Computed values

Task: estimate the r²SCAN+rVV10 result for the band of the C-H stretch of CH bonded to two C and Hf (5 modes per cell) at the reacting site after the step HfCp(NMe2)3 → Hf(C5H5)(NMe2)2* + NMe2* on bare p(2x2) Si(100) slab with buckled Si–Si dimers (cell area 1.2 nm²) (remark: the product may have lower forms).
Answer: mean length of the stretching bonds 1.083 Å and Cartesian force constant between the bond's two atoms (along the bond) 33.2 eV/Å²

Q: What does r²SCAN + transition-state theory with a kT/h prefactor give for an unbroken Si-O bond near the HfSiO4-on-Si(001) interface (0.1 Å into the Si from interface 1, the upper (001) face of Si against HfSiO4, total charge 0, reaction: Si-O + H2 → Si-H + H-O) (remark: one path at one site in one model; not checked against measurements)?
A: The log10 of the zero-point-corrected forward rate per second (at 125 °C) is -14.6, the log10 of the zero-point-corrected forward rate per second (at 400 °C) is -3.1, the log10 of the zero-point-corrected reverse rate per second (at 125 °C) is 1.5 and the log10 of the zero-point-corrected reverse rate per second (at 400 °C) is 6.4.

Q: What does r2SCAN give for S-segregated Ru(0001)/3C-SiC(111) coincidence interface, Si-terminated (substitutional solute on the Ru sublattice at 1.2 Å from the interfacial plane, 0.76 nm² per solute, 4:3 supercell matching, rotation 30°, in-plane strain in SiC of 1.4% and 1.4%) (remark: not checked against measurements; an idealized interface, with no sites tried inside the SiC)?
A: The segregation energy from a substitutional site in bulk Ru (negative if bound) is -1.25 eV.

Q: What does LDA give for ZrO2:Be (Pca2₁, 3.12% cation-site substitution, 1.56% of O sites vacant for charge balance) (ε = 0% (biaxial), (111) film, Zr31BeO63 SQS supercell, uniform P reversal, spacer and polar layers trading places) (remark: the same calculation in r2SCAN+rVV10 missed its lab check; real films switch at far lower fields)?
A: The intrinsic coercive field from the path's steepest slope (forward) is 6.8 MV/cm and the intrinsic coercive field from the path's steepest slope (backward) is 8.0 MV/cm.

Q: What does RPBE on r²SCAN geometries give for amorphous Ti47N33O20 with one added Y atom (largest-void insertion with ionic relaxation, mean of the per-site values) (remark: not checked against measurements; a learned potential made the glass)?
A: The solution energy (against bulk Y) is -0.87 eV.

Q: What does HSE06 give for the V_O-Sr_La associate in hexagonal La2O3 (charge 0, spin 1/2, on the O site with 6 La at a mean 2.73 Å, about Cs symmetry, nucleus: La with 7 O at 2.35 to 2.73 Å, 3.82 Å from the atom with the most spin, mean of 2 alike) (remark: the isotropic part lacks core polarization)?
A: The isotropic ¹³⁹La hyperfine coupling a is 11.0 MHz and the axial ¹³⁹La hyperfine coupling b (A∥ = a + 2b) is 0.19 MHz.

Task: estimate the r²SCAN on HSE06 geometries result for Os on Zr's site in monoclinic ZrO2 in P21/c (charge -3, spin 1/2, about C1 symmetry, nucleus: Os with 4 O at 1.97 to 2.09 Å and 1 Zr at 2.64 Å, part of the defect and with the most spin) (remark: this charge is never the stable one).
Answer: net spin on the atom (in its Voronoi cell) 0.878 electrons

Q: What does optB88-vdW//rev-vdW-DF2 give for the reaction Ni(CH2CHCH2)(Cp)* → Ni(CH2CHCH)(Cp)* + H* on Al-terminated NiAl(100) (remark: this method puts whole depositions too far uphill)?
A: The reaction energy (each species adsorbed separately) is -0.43 eV.

Q: What does optB88-vdW on rev-vdW-DF2 geometries give for an ordered monolayer of the amine C18H39N (R-NH2 → RNH2*, R = octadecyl) on adsorbate-free Cu(110) surface (remark: this kind of calculation missed its lab check)?
A: The packing density with the lowest energy per molecule (out of 3.72, 4.46 and 5.58) is 4.46 molecules/nm².

Task: estimate the optB88-vdW//rev-vdW-DF2 result for Rh(EtCp)(cod) adsorbed on Rh(211) precovered with 1.1 (EtCp) per nm² (1.78 nm² cell, cod: 1,5-cyclooctadiene) (remark: the same calculation in rev-vdW-DF2 missed its lab check on clean surfaces; an adsorbate's ring lies on the surface, and has nearly left its metal; an adsorbed state may be short-lived).
Answer: change in adsorption energy from the clean surface (positive if weaker) 0.36 eV

Task: estimate the PBEsol ΔSCF on r²SCAN+rVV10 geometries result for a C atom (in C12H14O3Y; bonded to 3 C and Y; C-C 1.41 to 1.50 Å, C-Y 2.69 Å) of the adsorbed product of the step O-Y(MeCp)2* + O3 → O-Y(MeCp)(MeCpO3)* (earlier: Y(MeCp)3 binds at O-H and loses MeCp as MeCpH) on α-cristobalite SiO2(101) with 4.9 single silanols per nm² (coverage 0.61 per nm²) (remark: not checked against measurements; the product may have lower forms).
Answer: core-level C 1s binding-energy shift (relative to C bonded to 3 C and Y in gaseous Y(MeCp)3) -0.22 eV

Q: What does HISS give for the nitrogen vacancy with added hydrogen near the interface between Si3N4 and (001) silicon (a-Si3N4 side of interface 1, d = 3.7 Å) (remark: one site in one model; a metastable level in HSE06; the passivant doesn't stay bonded at the defect; its depth differs with its charge; the same calculation in HSE06 missed its lab check)?
A: The transition level above valence band of Si (+2/+1) is 0.51 eV.

Q: What does PBEsol ΔSCF on HSE06 geometries give for a Hf atom (bonded to 8 O at 2.04 to 2.34 Å; 3.2 Å from the defect's centre; 2.0 Å into the amorphous HfO2 from the interface) at interstitial O (charge 0; 3.4 Å into the amorphous HfO2 from the interface) in a stack of a-HfO2 on a-SiO2 (remark: atoms' shifts narrowly missed their lab check; one small model of the interface; the frozen core made Hf's shifts 21% too large in test molecules)?
A: The core-level Hf 4f binding-energy shift (relative to the same atom without the defect) is -0.10 eV, the initial-state part of the Hf 4f shift (relative to the same atom without the defect) is -0.08 eV and the final-state (screening) part of the Hf 4f shift (relative to the same atom without the defect) is -0.02 eV.

Q: What does HSE06 give for the Zr_Y-F_O associate in C-type Y2O3 (charge +1, spin 1/2, on the Y site with 6 O at a mean 2.28 Å, about C1 symmetry, nucleus: O with 1 Zr at 2.25 Å and 3 Y at 2.29 to 2.34 Å, 2.25 Å from the atom with the most spin)?
A: The principal ¹⁷O hyperfine value (smallest in size) is -6.72 MHz, the principal ¹⁷O hyperfine value (middle in size) is -7.08 MHz, the principal ¹⁷O hyperfine value (largest in size) is -12.4 MHz and the core-polarization part of the isotropic ¹⁷O hyperfine coupling is 0.98 MHz.

Q: What does optB88-vdW//rev-vdW-DF2 give for MoF6 on B/Mo(321) at an B precoverage of 16.2 atoms/nm² (surface cell area 1.11 nm²) (remark: the same calculation in rev-vdW-DF2 missed its lab check on clean surfaces; the search may have missed a lower arrangement of the layer)?
A: The adsorption energy (negative if bound) is -2.25 eV.

Q: What does binary-encounter-Bethe (BEB) theory on G0W0 levels//ωB97X-D3(BJ) give for gaseous InMe(OH2) (name: aqua(methyl)indium) (remark: not checked against measurements)?
A: The total electron-impact ionization cross section at 50 eV is 10.7 Å², the total electron-impact ionization cross section at 70 eV is 11.2 Å², the total electron-impact ionization cross section at 100 eV is 10.8 Å², the total electron-impact ionization cross section at 200 eV is 8.77 Å², the total electron-impact ionization cross section at 500 eV is 5.32 Å² and the total electron-impact ionization cross section at 1000 eV is 3.28 Å².

Task: estimate the PBEsol result for the V_Al-C_i associate in Al2La in Fd-3m, no. 227 (remark: not checked against measurements; probably only metastable against splitting into two defects).
Answer: formation energy relative to that of C's most stable site (extreme Al-rich limit, where a native defect costs no energy) 2.12 eV, formation energy relative to that of C's most stable site (extreme La-rich limit, where a native defect costs no energy) 0.92 eV and formation energy relative to that of C's most stable site (chemical potentials midway between their two extremes) 1.52 eV

Task: estimate the ωB97M-V//ωB97X-D3(BJ) result for the gas-phase dissociation Ti(OMe)3(OSiMe3) → Ti(OMe)2(OSiMe3) + OCH3 (remark: not checked against measurements).
Answer: bond dissociation energy at 0 K 3.88 eV

Q: What does binary-encounter-Bethe (BEB) theory on G0W0 levels//ωB97X-D3(BJ) give for gaseous WO(NH2) (name: amidooxotungsten) (remark: not checked against measurements)?
A: The total electron-impact ionization cross section at 70 eV is 10.2 Å², the total electron-impact ionization cross section at 100 eV is 9.97 Å², the total electron-impact ionization cross section at 200 eV is 8.04 Å², the total electron-impact ionization cross section at 500 eV is 4.81 Å² and the total electron-impact ionization cross section at 1000 eV is 2.94 Å².

Task: estimate the optB88-vdW//rev-vdW-DF2 result for the reaction Ni(CH2CHCH2)(Cp)* → Ni(CH2CHCH)(Cp)* + H* on Ni/Si-terminated NiSi(111) precovered with 2.6 N(CH3)2 per nm² (1.16 nm² cell) (remark: the same calculation in rev-vdW-DF2 missed its lab check on clean surfaces' barriers; the layer rearranges into a higher form than its reference, and a lower one may exist; the barrier may be too low, as DFT didn't follow the whole path).
Answer: activation barrier from the adsorbed reactant 1.27 eV

Q: What does HSE06 at r²SCAN's lattice give for the N_O-N_O associate in monoclinic Ga2O3 (Q = +2, O site with 3 nearest neighbours, 1̄ point symmetry)?
A: The bond length N-N (at the defect) is 1.232 Å.

Task: estimate the r2SCAN result for Rh on B's site in BN in F-43m (remark: this charge state isn't settled).
Answer: distance from the Rh atom to its nearest neighbour, N (charge 0) 1.88 Å and displacement of the Rh atom from the lattice site (charge 0) 0.01 Å

Task: estimate the r²SCAN+rVV10 result for a short-circuited capacitor of tetragonal P4mm KNbO3(001) with VN(001) electrodes (16 cation planes thick, ending in NbO2 below and KO above, rock-salt VN strained to fit the film, started as one domain, polarized toward the top interface, polarity named as it started, planes counted from the interface that the polarization points away from) (remark: not checked against measurements; the film split into two opposed domains, so its polarization and field are only means).
Answer: mean cation Bader charge in cation plane 7 2.80 e, mean cation Bader charge in cation plane 8 0.83 e, mean cation Bader charge in cation plane 9 2.79 e, mean cation Bader charge in cation plane 10 0.83 e, mean cation Bader charge in cation plane 11 2.80 e and mean cation Bader charge in cation plane 12 0.83 e

Q: What does RPBE//r²SCAN+rVV10 give for a neutral Cd atom on Ga's site in clean GaAs(001)-c(4×4)β surface (1.28 nm² surface cell) (remark: r2SCAN+rVV10 missed its lab check; may include the trapping of the dopant's carrier)?
A: The segregation energy from the ninth atomic layer to the third atomic layer (negative if favourable) is -0.21 eV, the segregation energy from the ninth atomic layer to the fifth atomic layer (negative if favourable) is 0.04 eV and the segregation energy from the ninth atomic layer to the seventh atomic layer (negative if favourable) is -0.05 eV.

Q: What does LC-ωPBE-D3(BJ)/SMD//B3LYP-D4 give for the aqueous oxidation of the Si-C bond of Si(OSiH3)2(OH)-CH3 (a cluster model of a low-k organosilicate) by H2SO5 (3 further explicit waters, etchant at 1 mol/L, its parts already together, multistep oxidation) (remark: this method missed its lab check; B3LYP-D4 and ωB97M-V disagree, so the saddle may be misplaced)?
A: The Gibbs energy barrier at 25 °C (largest rise from the reactants or any minimum reached first) is 191.6 kJ/mol and the log10 of the Eyring rate per bond in s⁻¹ (25 °C, 1 mol/L of preassociated etchant) is -20.8.

Q: What does HSE06 ΔSCF on r²SCAN+rVV10 geometries give for a W atom (bonded to 4 N, and to O of the surface) of intact adsorbed W(NtBu)2(NMe2)2 on clean (100)-oriented MgO surface (surface coverage 0.57 nm⁻²) (remark: not checked against measurements; less sure for a transition metal in a compound)?
A: The core-level W 4f7/2 binding-energy shift (relative to W bonded to 4 N in gaseous W(NtBu)2(NMe2)2) is -0.23 eV.

Q: What does HSE06 give for interstitial Ag in 3R-MoS2 in R3m (remark: a lower state may be missing; this method missed its lab check)?
A: The highest stable charge is 1 e and the lowest stable charge is 0.00 e.

Task: estimate the B2GP-PLYP-D3(BJ)//ωB97X-D3(BJ) result for the gas-phase dissociation ScCl2(NMe2) → ScCl2 + NMe2 (remark: not checked against measurements).
Answer: bond dissociation energy at 0 K 4.12 eV

Q: What does harmonic transition-state theory on optB88-vdW//rev-vdW-DF2 give for the reaction Zr(C2H5)CpCl2* → ZrCpCl2* + C2H5* on Al-terminated D023-ZrAl3(110) (remark: the same calculation in rev-vdW-DF2 missed its lab check on barriers; a bond is so stretched that an adsorbate may be little more than its pieces)?
A: The log10 of the forward rate constant in s⁻¹ (200 °C) is 12.5, the log10 of the forward rate constant in s⁻¹ (300 °C) is 12.5 and the log10 of the forward rate constant in s⁻¹ (400 °C) is 12.5.

Task: estimate the r2SCAN result for an O atom (bonded to 3 In and 1 Zn; 3.04 Å from the defect) at interstitial H (charge -1; as H on metal; nearest metals In at 1.8 Å, Ga at 2.5 Å, Zn at 2.7 Å, In at 3.0 Å and Ga at 3.1 Å) in amorphous In-Ga-Zn oxide (In:Ga:Zn = 3:2:1) (remark: such values missed their lab check; a learned potential made the glass; usually not the lowest form at this charge).
Answer: quadrupole coupling C_Q of ¹⁷O 3.69 MHz and field-gradient asymmetry η 0.65

Q: What does r2SCAN give for Lomer edge dislocation with an Ag interstitial in Ge in Fd-3m, no. 227 (Burgers vector 1/2⟨110⟩, line along ⟨110⟩, glide plane (001), core structure: 5/7 ring, one defect per 16.1 Å of line) (remark: the crystal between the cell's cores is strongly sheared)?
A: The distance from Ag to its nearest atom (at the core, charge +1) is 2.62 Å, the Löwdin charge of Ag (at the core, charge +1) is 0.70 e, the distance of its best site from the core's centre (charge +1) is 0.5 Å and the excess Voronoi volume of its best site in the clean core (charge +1) is 9.5 %.

Q: What does r2SCAN give for a regular C-C bond with added N near the SiO2/4H-SiC interface (polar faces, model 4) (interface 1 (SiO2 on the silicon face, (0001), of 4H-SiC), 1.1 Å into the 4H-SiC) (remark: one site in one model; the defect moves or rebonds away from this site; the passivant doesn't stay bonded at the defect; includes a wider rearrangement of the stack; not checked against measurements)?
A: The binding energy (positive if bound) relative to a free N atom (charge +1 before and after) is 6.16 eV.